Simulation summary

Ge monovacancy in the vicinity of the Si0.75Ge0.25(001)/SiO2 interface with Si0.75Ge0.25 epitaxially strained to Si, 6.3 Å deep in Si0.75Ge0.25 from interface 1, site coordinated by 1 Ge and 3 Si; HSE06 (remark: one site in one model; one charge is only metastable; a nearby site is lower; a lower state of another sort isn't counted; this method missed its lab check); vertical level above valence band of Si0.75Ge0.25 (charge +1 to 0) 0.10 eV; relaxation energy after the vertical transition (charge +1 to 0) 0.17 eV; mass-weighted displacement ΔQ between the charge states (+1/0) 8.6 amu^½ Å